{"compound": "isolated Mn⁰–Ta⁰ atom pair", "system": "lowest electronic state found, relative to the separate atoms", "method": "scalar-relativistic ωB97M-V", "remark": "not checked against measurements; lacks spin-orbit coupling, which matters here", "potential energy of interaction with the atoms 1 Å apart [eV]": 119.9, "potential energy of interaction with the atoms 1.1 Å apart [eV]": 69.38, "potential energy of interaction with the atoms 1.2 Å apart [eV]": 39.45, "potential energy of interaction with the atoms 1.3 Å apart [eV]": 21.73, "potential energy of interaction with the atoms 1.4 Å apart [eV]": 11.50, "potential energy of interaction with the atoms 1.5 Å apart [eV]": 5.887}
{"compound": "gas-phase dissociation ZnMe(vinyl) → Zn(vinyl) + CH3", "method": "PBE0-D3(BJ)//ωB97X-D3(BJ)", "remark": "not checked against measurements", "bond cleavage energy at 0 K [eV]": 3.08}
{"compound": "the aqueous cleavage of the Si-N bond of Si(NH2)F2-N(SiH3)2 (a cluster model of silicon nitride) by H3PO4", "system": "3 further explicit waters, etchant at 1 mol/L, associative path", "method": "LC-ωPBE-D3(BJ)/SMD//B3LYP-D4", "remark": "this method missed its lab check; the change with temperature is unreliable; ωB97M-V's Si-N barriers are far below those from measured etch rates", "log10(k_Eyring/s⁻¹) per bond at 80 °C with 1 mol/L etchant": 5.8, "log10(k_Eyring/s⁻¹) per bond at 160 °C with 1 mol/L etchant": 5.0}
{"compound": "EtOH adsorbed on bare monoclinic HfO2(001)", "system": "coverage 0.95 per nm², intact", "method": "RPA+rSE@PBEsol//r2SCAN+rVV10", "remark": "not checked against measurements; the surface is metastable, as it has a lower form; at best metastable, as a reacted form is lower in r2SCAN+rVV10", "adsorption energy, defined as E(adsorbate/surface) − E(surface) − E(free adsorbate) [eV]": -1.90}
{"compound": "Al(Me-amd)(CH3)2 adsorbed on Al/Ir-terminated IrAl(110)", "system": "Me-amd: N,N'-dimethylacetamidinate", "method": "r2SCAN+rVV10//rev-vdW-DF2", "remark": "the same calculation in rev-vdW-DF2 missed its lab check", "energy of adsorption (negative = exothermic) [eV]": -2.25, "formation energy relative to Al(s), CH4(g), NH3(g) and H2(g) [eV]": 3.01}
{"compound": "Mo atom dissolved interstitially in amorphous GeSe2", "system": "charge +1, Fermi level at mid-gap, mean over cells' lowest sites", "method": "r²SCAN", "remark": "not checked against measurements; a learned potential made the glass; the guest binds to a flaw of the glass in some cells; the glass settled further in some cells", "heat of solution relative to bulk Mo [eV]": 0.12, "E_sol vs. isolated Mo atom [eV]": -5.50}
{"compound": "cubic ZnTe", "space_group": "F-43m, #216", "system": "C at the Te position", "method": "r2SCAN+rVV10 with HSE06 band edges", "remark": "a further charge may be stable", "highest stable charge state [e]": 0.00, "lower end of the stable charge-state range [e]": -2}
{"compound": "gas-phase reaction [Li(NEt2)]2 → 2 Li(NEt2)", "method": "r2SCAN-D4//PBE0-D3(BJ)", "remark": "not checked against measurements", "dissociation enthalpy (T = 298 K) [kJ mol⁻¹]": 204.1}